Calculated properties

| compound | space group | theory | average distance from Ga to its 6 nearest neighbors [angstrom] |
|---|---|---|---|
| monoclinic Sr₂Ni₄GaGe | P2₁/m, monoclinic | DFT-r2SCAN | 2.405 |
| Ga5ScN6 | C2/m | DFT-HSE06 | 2.123 |
| Al5Ga3P4As4 | P1 | DFT-PBEsol | 2.597 |